DFT results

K2MgH4 (I4/mmm), H vacancy, site 4e at 0 0 0.15, in equilibrium with the phases into which the crystal would decompose / r2SCAN with HSE06 band edges / defect formation energy with EF halfway between the VBM and CBM 0.27 eV
ZrPtAl (101̄0) surface (P6̄2m), top layer Zr, then Pt / DFT-r2SCAN / Δz of surface Zr (positive away from the slab center) -0.23 angstrom
Mo9Se11 (P63/m), dilute Ni solute / DFT-r2SCAN (remark: it replaces Mo; with a chemical potential of 0.0 eV for the replaced atom) / dissolution energy from the elemental solute 0.29 eV
SrCrO4 (I41/a), As on Cr's site, in the growth that favours it most / r2SCAN with HSE06 band edges / formation energy in the 0 charge state with the Fermi level at the valence band maximum 1.43 eV / formation energy in the -1 charge state with the Fermi level at the valence band maximum 3.09 eV
C₁₄H₁₆N₂O₈Zn (010) surface (P1̄), top layer O, then 2 H, a half-occupied layer of H, O and CH, from the bulk band edges / DFT-HSE06 / ionization potential (IP) 7.2 eV
Ca6Se5S (C2/m), (131) surface, ending in Ca6Se5S over Ca6Se5S, from the bulk band edges / DFT-HSE06 / ionization potential (IP) 5.2 eV
In6MoO12 (R-3), C on O's site, site 18f at 0.02 0.18 0.88 / r2SCAN with HSE06 band edges / no. of unpaired e⁻ (charge +4) 0.00 / no. of unpaired e⁻ (charge +3) 1 / no. of unpaired e⁻ (charge -2) 0.00
MgCd₃O₄ (Pmmm), vacant Cd site (VCd), 1c site (0, 0, 0.5) / r2SCAN with HSE06 band edges (remark: further charges may be stable) / trap level Et − Ev (2+/−) 0.04 eV / trap depth Ec − Et (2+/−) 1.25 eV / trap level Et − Ev (−/2−) 0.05 eV / trap depth Ec − Et (−/2−) 1.24 eV
hashemite (BaCrO₄), (100) slab, top layer BaO, then O / DFT-r2SCAN / calculated surface bandgap Eg 2.80 eV
zircon-type TbPO₄, Mn incorporated on the Tb sublattice (MnTb) / DFT-HSE06 (remark: 4f levels left out) / trap level Et − Ev (+/0) 0.06 eV / trap depth Ec − Et (+/0) 7.82 eV / trap level Et − Ev (0/−) 1.21 eV / trap depth Ec − Et (0/−) 6.67 eV / trap level Et − Ev (−/4−) 7.67 eV / trap depth Ec − Et (−/4−) 0.21 eV
Sr₃Al₂P₄ (C2/c), native Sr interstitial (Srᵢ), in the growth regime where the defect forms most readily / r2SCAN with HSE06 band edges / defect formation energy with EF halfway between the VBM and CBM 2.77 eV
VO(PO₄) (P4/n), W incorporated on the vanadium sublattice (W_V) / r2SCAN+rVV10 with HSE06 band edges (remark: further charges may be stable) / no. of unpaired e⁻ (charge +1) 0.00 / no. of unpaired e⁻ (charge 0) 1